DFT results

DFT (PBE) predicts that HfTaPt6 (space group Pmm2) has a volume of 16.2 Å³ per atom. r2SCAN meta-GGA predicts that BaHf(AsO4)2 (space group C2/m) has a volume of 15.9 Å³ per atom. r2SCAN meta-GGA gives Ra2ScAsO6 (space group Fm-3m) a density of 8.25 g/cm³, an energy above competing phases of 150 meV/atom and a cohesive energy of 5.37 eV/atom. r2SCAN meta-GGA gives Lu2IrHg intermetallic (space group Fm-3m) a density of 14.80 g/cm³, an energy above competing phases of 80 meV/atom, a cohesive energy of 4.77 eV/atom and a states at Fermi level of 0.51 per eV per atom.